Simulation summary

Task: estimate the r2SCAN meta-GGA result for LaMg<sub>3</sub>Ga<sub>2</sub> intermetallic (No. 12).
Answer: plasma energy ħω_p 3.15 eV, RMS Fermi velocity 5.14 ×10⁵ m/s, figure of merit ρ<sub>0λ</sub> 26.9 ×10⁻¹⁶ Ω m², minimum plasma frequency 2.98 eV, largest principal plasma frequency 3.35 eV and resistivity × MFP along the best axis 23.5 ×10⁻¹⁶ Ω m²

Task: estimate the r2SCAN meta-GGA result for Ba3Mg4Zn4 (Immm).
Answer: plasma energy ħω_p 3.22 eV, RMS Fermi velocity 3.96 ×10⁵ m/s, figure of merit ρ<sub>0λ</sub> 20.5 ×10⁻¹⁶ Ω m², minimum plasma frequency 2.94 eV, largest principal plasma frequency 3.68 eV and resistivity × MFP along the best axis 15.7 ×10⁻¹⁶ Ω m²

Task: estimate the r2SCAN meta-GGA result for LaRh2Al10 (Cmcm).
Answer: plasma energy ħω_p 2.68 eV, RMS Fermi velocity 3.89 ×10⁵ m/s, figure of merit ρ<sub>0λ</sub> 29.4 ×10⁻¹⁶ Ω m², minimum plasma frequency 2.36 eV, largest principal plasma frequency 3.05 eV and resistivity × MFP along the best axis 21.9 ×10⁻¹⁶ Ω m²

Task: estimate the r2SCAN meta-GGA result for Zr2Co2Zn (P4/mbm).
Answer: plasma energy ħω_p 2.57 eV, RMS Fermi velocity 2.68 ×10⁵ m/s, figure of merit ρ<sub>0λ</sub> 21.3 ×10⁻¹⁶ Ω m², minimum plasma frequency 2.32 eV, largest principal plasma frequency 2.99 eV and resistivity × MFP along the best axis 16.6 ×10⁻¹⁶ Ω m²

Q: What does r2SCAN meta-GGA give for AgMg3S4 (Pm-3m)?
A: The plasma energy ħω_p is 3.50 eV, the RMS Fermi velocity is 7.66 ×10⁵ m/s and the figure of merit ρ<sub>0λ</sub> is 31.1 ×10⁻¹⁶ Ω m².

Task: estimate the r2SCAN meta-GGA result for Y<sub>3</sub>Pd<sub>4</sub>Sn<sub>4</sub> intermetallic (No. 71).
Answer: plasma energy ħω_p 2.99 eV, RMS Fermi velocity 3.43 ×10⁵ m/s, figure of merit ρ<sub>0λ</sub> 20.8 ×10⁻¹⁶ Ω m², minimum plasma frequency 2.87 eV, largest principal plasma frequency 3.19 eV and resistivity × MFP along the best axis 19.3 ×10⁻¹⁶ Ω m²

Q: What does r2SCAN meta-GGA give for β-plumbic oxide?
A: The plasma energy ħω_p is 0.67 eV, the RMS Fermi velocity is 2.29 ×10⁵ m/s, the figure of merit ρ<sub>0λ</sub> is 338 ×10⁻¹⁶ Ω m², the minimum plasma frequency is 0.65 eV, the largest principal plasma frequency is 0.71 eV and the resistivity × MFP along the best axis is 318 ×10⁻¹⁶ Ω m².

Q: What does r2SCAN meta-GGA give for Ca6Bi2ON (Fm-3m)?
A: The plasma energy ħω_p is 2.79 eV, the RMS Fermi velocity is 5.42 ×10⁵ m/s and the figure of merit ρ<sub>0λ</sub> is 34.9 ×10⁻¹⁶ Ω m².

Q: What does r2SCAN meta-GGA give for Pd<sub>6</sub>Au<sub>2</sub>BP (No. 148)?
A: The plasma energy ħω_p is 3.36 eV, the RMS Fermi velocity is 4.69 ×10⁵ m/s, the figure of merit ρ<sub>0λ</sub> is 21.9 ×10⁻¹⁶ Ω m², the minimum plasma frequency is 3.29 eV, the largest principal plasma frequency is 3.50 eV and the resistivity × MFP along the best axis is 19.6 ×10⁻¹⁶ Ω m².

Q: What does r2SCAN meta-GGA give for Pt3GeBi2 (Cmcm)?
A: The plasma energy ħω_p is 4.20 eV, the RMS Fermi velocity is 6.18 ×10⁵ m/s, the figure of merit ρ<sub>0λ</sub> is 18.5 ×10⁻¹⁶ Ω m², the minimum plasma frequency is 4.12 eV, the largest principal plasma frequency is 4.28 eV and the resistivity × MFP along the best axis is 17.7 ×10⁻¹⁶ Ω m².

Q: What does r2SCAN+rVV10 give for palladium vanadium telluride (PdV<sub>2</sub>Te<sub>6</sub>) (No. 12)?
A: The plasma energy ħω_p is 1.95 eV, the RMS Fermi velocity is 2.47 ×10⁵ m/s, the figure of merit ρ<sub>0λ</sub> is 36.0 ×10⁻¹⁶ Ω m², the minimum plasma frequency is 1.61 eV, the largest principal plasma frequency is 2.41 eV and the resistivity × MFP along the best axis is 23.2 ×10⁻¹⁶ Ω m².

Q: What does r2SCAN meta-GGA give for Pt<sub>2</sub>Au<sub>3</sub>Zn<sub>4</sub> intermetallic (No. 12)?
A: The plasma energy ħω_p is 6.89 eV, the RMS Fermi velocity is 11.3 ×10⁵ m/s, the figure of merit ρ<sub>0λ</sub> is 12.1 ×10⁻¹⁶ Ω m², the minimum plasma frequency is 5.94 eV, the largest principal plasma frequency is 7.74 eV and the resistivity × MFP along the best axis is 9.83 ×10⁻¹⁶ Ω m².

Task: estimate the r2SCAN meta-GGA result for YSc<sub>3</sub>Ni<sub>2</sub> intermetallic (No. 26).
Answer: plasma energy ħω_p 2.51 eV, RMS Fermi velocity 2.39 ×10⁵ m/s, figure of merit ρ<sub>0λ</sub> 19.8 ×10⁻¹⁶ Ω m², minimum plasma frequency 1.83 eV, largest principal plasma frequency 2.86 eV and resistivity × MFP along the best axis 14.4 ×10⁻¹⁶ Ω m²

Task: estimate the r2SCAN meta-GGA result for Mo<sub>2</sub>C (molybdenum hemicarbide) (No. 162).
Answer: plasma energy ħω_p 4.60 eV, RMS Fermi velocity 3.97 ×10⁵ m/s, figure of merit ρ<sub>0λ</sub> 9.88 ×10⁻¹⁶ Ω m², minimum plasma frequency 4.47 eV, largest principal plasma frequency 4.67 eV and resistivity × MFP along the best axis 9.80 ×10⁻¹⁶ Ω m²

Q: What does r2SCAN meta-GGA give for Ba<sub>5</sub>LaPt<sub>4</sub> intermetallic (No. 12)?
A: The plasma energy ħω_p is 2.39 eV, the RMS Fermi velocity is 4.10 ×10⁵ m/s, the figure of merit ρ<sub>0λ</sub> is 37.0 ×10⁻¹⁶ Ω m², the minimum plasma frequency is 2.23 eV, the largest principal plasma frequency is 2.59 eV and the resistivity × MFP along the best axis is 31.3 ×10⁻¹⁶ Ω m².

Q: What does r2SCAN meta-GGA give for Cr<sub>9</sub>Ru<sub>4</sub> intermetallic (No. 166)?
A: The plasma energy ħω_p is 2.15 eV, the RMS Fermi velocity is 1.44 ×10⁵ m/s, the figure of merit ρ<sub>0λ</sub> is 17.5 ×10⁻¹⁶ Ω m², the minimum plasma frequency is 1.75 eV, the largest principal plasma frequency is 2.32 eV and the resistivity × MFP along the best axis is 15.2 ×10⁻¹⁶ Ω m².